Calculated properties

compound, symmetry, system, functional, remark, mean electron mass [m_e]
cubic Lu₄MgHgS₈ (lutetium magnesium mercury sulfide), F4̄3m, -, GGA-PBEsol, -, 0.18
VSn3O8, Immm, -, LAK, -, 2.89
cubic Y₄CaCdSe₈ (yttrium calcium cadmium selenide), F4̄3m, -, r²SCAN, -, 0.32
triclinic Sc₈AlGaN₁₀ (scandium aluminum gallium nitride), P1̄, -, GGA-PBE, -, 0.29
ZrSiGeO6, P2, -, GGA-PBE, -, 0.84
monoclinic Mg₅ZnGaAl₃O₁₂, Cm, -, GGA-PBE, -, 0.32
cubic K₂MgZnF₆ (potassium magnesium zinc fluoride), Fm3̄m, -, DFT-LDA, -, 0.50
Cu2SO4, Fddd, "sheet, 3 layers", vdW-DF2, -, 0.64
Ga5AlSb6, Pm, -, DFT-LDA, doubtful: the gap is so narrow that the bands may be inverted, 0.02
tetragonal HfGeSi₂O₈, I4̄m2, -, GGA-PBE, -, 0.36
orthorhombic YScInN₃ (yttrium scandium indium nitride), Imm2, -, GGA-PBEsol, -, 0.38
trigonal MgCdZn₄O₆ (magnesium cadmium zinc oxide), P3, -, DFT-LDA, -, 0.16
orthorhombic In₂Al₃As₄P, Imm2, -, PBE+D3, -, 0.09
monoclinic yttrium bromide, C2/m, "2D slab, 3-layer slab", PBE+D3(BJ), doubtful, 1.03
tetragonal CsRbCu₂Hf₂N₄, I4̄2m, -, PBE+U, -, 0.33
CuAgTi3TeP6O24, R3, -, r²SCAN, doubtful, 5.52
hexagonal boron nitride, P6̄m2, "2D slab, 1 monolayer", rev-vdW-DF2, -, 0.96
cubic ZnCdGa₄O₈ (zinc cadmium gallium oxide), F4̄3m, -, DFT-LDA, -, 0.23
In2ScGaAl4O12, P1, -, mBJ, -, 0.46
rhombohedral Al₂InGaO₆ (aluminum indium gallium oxide), R3, -, GGA-PBEsol, -, 0.31
monoclinic BiSbSe₂Te, C2/m, "2D slab, 1 monolayer", PBE+D3(BJ), -, 0.10
orthorhombic zirconium silicate, Pmc2₁, -, GGA-PBEsol, doubtful, 1.46
MnP₂SnSe₆, -, 2D slab, DFT-LDA, -, 1.07
MgZn3Cd2O6, Cm, -, PBE+D3, -, 0.12